Within TASK, H interstitial near the Si(110) interface with SiO2 (interface 1, 2.2 Å deep in Si, 2 bonded Si neighbours when charged +1, 1 when charged -1) (remark: one site in one model; the same calculation in HSE06 missed its lab check) is found to have an E_t − E_v (+1/-1), Si of 0.79 eV.